## cobalt monoaluminide (Pm-3m), free-standing 1.26 nm diameter [111] nanowire, wire stoichiometry Al27Co27, 54 atoms in the 1D unit cell, temperature 300 K, axial current flow
RPBE on rescaled PBEsol geometries results
remark: not checked against measurements; functionals differ widely on its moments; the k-mesh may miscount a channel
ballistic conductance G with a rigid -0.2 eV shift of the Fermi level: 8.13 G₀
ballistic conductance G with a rigid -0.1 eV shift of the Fermi level: 7.71 G₀
ballistic conductance G with a rigid +0.1 eV shift of the Fermi level: 9.07 G₀
ballistic conductance G with a rigid +0.2 eV shift of the Fermi level: 8.53 G₀

## tantalum monoarsenide (I41md), free-standing 0.8 nm diameter [100] nanowire, wire stoichiometry Ta5As5, 10 atoms in the 1D unit cell, temperature 300 K, axial current flow
PBEsol on rescaled r2SCAN geometries results
remark: not checked against measurements
G_ball: 2.04 G₀
ballistic conductance normalised to cross-sectional area: 0.316 ×10¹⁵ S/m²
(G_bal/A)/(G_bal/A)_bulk: 7.80
relative conductivity σ/σ_bulk (constant-τ approximation, same τ for both): 9.34

## molybdenum (Im-3m), free-standing 0.47 nm diameter [111] nanowire, 3-atom repeat unit, axial transport at 300 K
RPBE on rescaled r2SCAN geometries results
remark: not checked against measurements; the relaxation wasn't fully converged; functionals differ widely on its moments; another spin state competes
ballistic conductance G with a rigid -0.2 eV shift of the Fermi level: 6.23 G₀
ballistic conductance G with a rigid -0.1 eV shift of the Fermi level: 6.10 G₀
ballistic conductance G with a rigid +0.1 eV shift of the Fermi level: 6.77 G₀
ballistic conductance G with a rigid +0.2 eV shift of the Fermi level: 6.29 G₀

## metallic silver (Fm-3m), free-standing 0.48 nm diameter [110] nanowire, 3-atom repeat unit, axial transport at 300 K
r²SCAN results
remark: not checked against measurements; another spin state competes
ballistic conductance G with a rigid -0.2 eV shift of the Fermi level: 2.91 G₀
ballistic conductance G with a rigid -0.1 eV shift of the Fermi level: 2.99 G₀
ballistic conductance G with a rigid +0.1 eV shift of the Fermi level: 3.00 G₀
ballistic conductance G with a rigid +0.2 eV shift of the Fermi level: 3.01 G₀